Computed values

compound; symmetry; system; theory; remark; result
MnTiP2; P-3m1; Se substitutional on P (Se_P), doped with 5.56% selenium; PBE; -; "lattice constant a 3.407 Å; lattice constant c 5.789 Å; mean distance from the doped site to its 6 nearest neighbours 2.530 Å; change in volume per atom 0.903 %"
Ga2NAs; P3m1; -; PBEsol; -; "lattice constant a 3.572 Å; lattice constant c 6.028 Å; density 5.693 g/cm³; mean distance to the nearest neighbour 2.092 Å; shortest distance between two atoms 1.951 Å"
delta-MoN; P63mc; S substitutional on N (S_N) (site 2 of 2), substituted fraction x = 1/16; PBEsol; -; "lattice constant a 5.726 Å; lattice constant c 5.673 Å; mean distance from the doped site to its 6 nearest neighbours 2.348 Å; change in volume per atom 2.764 %"
TlGaSeTe; -; nanosheet; PBEsol; -; "lattice constant a 4.035 Å; height between the outermost atoms 5.253 Å"
Ta2MoSi6; C222; -; PBEsol; -; "lattice constant a 4.690 Å; lattice constant b 8.210 Å; lattice constant c 6.522 Å; density 8.283 g/cm³; mean distance to the nearest neighbour 2.546 Å; shortest distance between two atoms 2.530 Å"
YScIn2N4; R-3m; -; r2SCAN; -; "lattice constant a 3.339 Å; lattice constant c 31.78 Å"
C16 Zr2Ni; -; Ag substitutional on Ni (Ag_Ni), doped with 12.5% silver; PBE; -; "lattice constant a 6.569 Å; lattice constant c 5.239 Å; mean distance from the doped site to its 10 nearest neighbours 2.837 Å; change in volume per atom 2.108 %"
PdAu; R-3m; -; r2SCAN; -; "lattice constant a 2.853 Å; lattice constant c 13.84 Å"
ordered WGe0.8Si1.2; P1; Sb substitutional on Ge (Sb_Ge) (site 4 of 4), substituted fraction x = 1/8; PBEsol; -; "lattice constant a 3.263 Å; lattice constant b 6.535 Å; lattice constant c 10.33 Å; mean distance from the doped site to its 10 nearest neighbours 2.728 Å; change in volume per atom 1.778 %"
ZrWN2; P-6; -; PBE; -; "lattice constant a 5.290 Å; lattice constant c 5.879 Å"
MoNiSi4; C2/m; -; PBEsol; -; "lattice constant a 6.393 Å; lattice constant b 3.694 Å; lattice constant c 7.529 Å; density 5.198 g/cm³; mean distance to the nearest neighbour 2.335 Å; mean distance from Mo to its 8 nearest neighbours 2.555 Å"
Fe6SnBi; P-6m2; -; PBEsol; -; "lattice constant a 5.523 Å; lattice constant c 4.249 Å; density 9.804 g/cm³; mean distance to the nearest neighbour 2.513 Å; mean distance from Sn to its 12 nearest neighbours 2.767 Å"
Li2MgMn3O8; R-3m; -; PBE; -; "lattice constant a 5.769 Å; lattice constant c 14.66 Å"
CdZn4S4Te; Cm; -; PBEsol; -; "lattice constant a 6.833 Å; lattice constant b 3.956 Å; lattice constant c 16.41 Å; density 4.762 g/cm³; mean distance to the nearest neighbour 2.366 Å; mean distance from Te to its 4 nearest neighbours 2.558 Å"
In6As5Sb; P3m1; Cd substitutional on In (Cd_In) (site 2 of 6), doped with 5.56% cadmium; r2SCAN; -; "lattice constant a 4.348 Å; lattice constant c 21.59 Å; mean distance from the doped site to its 4 nearest neighbours 2.654 Å; change in volume per atom -0.514 %"
Pb2Sn4Se3Te3; P2/m; In substitutional on Sn (In_Sn) (site 2 of 2), substituted fraction x = 1/8; r2SCAN; doubtful: the cells may differ in a second way, such as a distortion that only some of them made, so their differences needn't come from the stated change; "lattice constant a 7.608 Å; lattice constant b 4.384 Å; lattice constant c 11.02 Å; mean distance from the doped site to its 6 nearest neighbours 3.112 Å; change in volume per atom 0.410 %"